Task: estimate the HSE06 hybrid DFT result for Al on Hf's site next to S on O's site in monoclinic HfO2 in P21/c (in its lowest form at each charge) (remark: not checked against measurements).
Answer: minimum principal component of the elastic dipole tensor, charge state +3, Fermi level at the valence band maximum (positive for expansion) -3.8 eV, median eigenvalue of P$_{ij}$ for q = +3 and E$_F$ = E$_v$ (positive = lattice expansion) 11.0 eV and most positive principal value of the elastic dipole tensor for charge state +3, Fermi level pinned at the VBM (positive for an expansive defect) 12.4 eV

Task: estimate the DD-r2SCAN result for antisite C on the Si sublattice neighboring antisite C on the Si sublattice (C$_{\mathrm{Si}}$–C$_{\mathrm{Si}}$) in 3C-silicon carbide (ground-state configuration in each charge state) (remark: the pair may not be bound; not checked against measurements).
Answer: minimum principal component of the elastic dipole tensor for q = 0 (positive = expansive) -28.9 eV, middle principal value of the elastic dipole tensor P$_{ij}$ at q = 0 (positive = expands the crystal) -28.5 eV and elastic dipole tensor, max. principal value (q = 0, > 0 for expansion) -27.1 eV

Q: What does DD-r2SCAN give for Ti substituting for Al neighboring Mg substituting for Al (Ti$_{\mathrm{Al}}$–Mg$_{\mathrm{Al}}$) in wurtzite aluminum nitride (ground-state configuration in each charge state) (remark: not checked against measurements)?
A: The minimum principal component of the elastic dipole tensor for q = 0 (positive = expansive) is 6.4 eV, the middle principal value of the elastic dipole tensor P$_{ij}$ at q = 0 (positive = expands the crystal) is 11.9 eV and the elastic dipole tensor, max. principal value (q = 0, > 0 for expansion) is 11.9 eV.

Task: estimate the GGA-PBEsol result for a Si interstitial (Si$_{\mathrm{i}}$) in theta-aluminum oxide (in the lowest-lying minimum on its diffusion path) (remark: not checked against measurements).
Answer: minimum principal component of the elastic dipole tensor for q = 0 (positive = expansive) 7.0 eV, middle principal value of the elastic dipole tensor P$_{ij}$ at q = 0 (positive = expands the crystal) 22.4 eV and elastic dipole tensor, max. principal value (q = 0, > 0 for expansion) 42.9 eV

Q: What does r2SCAN meta-GGA give for Cd on Ga's site next to interstitial Li in wurtzite GaN in P63mc (in its lowest form at each charge) (remark: not checked against measurements)?
A: The minimum principal component of the elastic dipole tensor for q = 0 (positive = expansive) is 14.9 eV, the middle principal value of the elastic dipole tensor P$_{ij}$ at q = 0 (positive = expands the crystal) is 15.7 eV and the elastic dipole tensor, max. principal value (q = 0, > 0 for expansion) is 16.3 eV.

Q: What does HSE06 hybrid DFT give for a Sc monovacancy neighboring N substituting for O (V$_{\mathrm{Sc}}$–N$_{\mathrm{O}}$) in cubic scandia (ground-state configuration in each charge state) (remark: not checked against measurements)?
A: The minimum principal component of the elastic dipole tensor, charge state +2, Fermi level at the valence band maximum (positive for expansion) is 2.1 eV, the median eigenvalue of P$_{ij}$ for q = +2 and E$_F$ = E$_v$ (positive = lattice expansion) is 6.0 eV and the most positive principal value of the elastic dipole tensor for charge state +2, Fermi level pinned at the VBM (positive for an expansive defect) is 7.5 eV.

Task: estimate the DD-r2SCAN result for a H interstitial neighboring antisite Ga on the As sublattice (H$_{\mathrm{i}}$–Ga$_{\mathrm{As}}$) in ZB gallium(III) arsenide (ground-state configuration in each charge state).
Answer: minimum principal component of the elastic dipole tensor, charge state -1, Fermi level at the valence band maximum (positive for expansion) 4.4 eV, median eigenvalue of P$_{ij}$ for q = -1 and E$_F$ = E$_v$ (positive = lattice expansion) 5.5 eV and most positive principal value of the elastic dipole tensor for charge state -1, Fermi level pinned at the VBM (positive for an expansive defect) 5.6 eV

Task: estimate the DD-r2SCAN result for Mg substituting for In neighboring Mg substituting for In (Mg$_{\mathrm{In}}$–Mg$_{\mathrm{In}}$) in bixbyite indium(III) oxide in Ia$\bar{3}$, No. 206 (ground-state configuration in each charge state) (remark: not checked against measurements).
Answer: minimum principal component of the elastic dipole tensor for q = 0 (positive = expansive) -13.1 eV, middle principal value of the elastic dipole tensor P$_{ij}$ at q = 0 (positive = expands the crystal) -8.1 eV and elastic dipole tensor, max. principal value (q = 0, > 0 for expansion) -4.3 eV

Task: estimate the HSE06 hybrid DFT result for a Cl interstitial neighboring a substitutional Se dopant (Cl$_{\mathrm{i}}$–Se$_{\mathrm{Si}}$) in diamond cubic silicon in Fd$\bar{3}$m, No. 227 (ground-state configuration in each charge state).
Answer: minimum principal component of the elastic dipole tensor for q = 0 (positive = expansive) 4.0 eV, middle principal value of the elastic dipole tensor P$_{ij}$ at q = 0 (positive = expands the crystal) 4.8 eV and elastic dipole tensor, max. principal value (q = 0, > 0 for expansion) 29.7 eV

Task: estimate the HSE06 hybrid DFT result for a H interstitial neighboring Sn substituting for Si (H$_{\mathrm{i}}$–Sn$_{\mathrm{Si}}$) in α-quartz silicon dioxide in P3$_2$21, No. 154 (ground-state configuration in each charge state) (remark: depends on the cell's size; not checked against measurements).
Answer: minimum principal component of the elastic dipole tensor, charge state -1, Fermi level at the valence band maximum (positive for expansion) 5.1 eV, median eigenvalue of P$_{ij}$ for q = -1 and E$_F$ = E$_v$ (positive = lattice expansion) 7.6 eV and most positive principal value of the elastic dipole tensor for charge state -1, Fermi level pinned at the VBM (positive for an expansive defect) 15.7 eV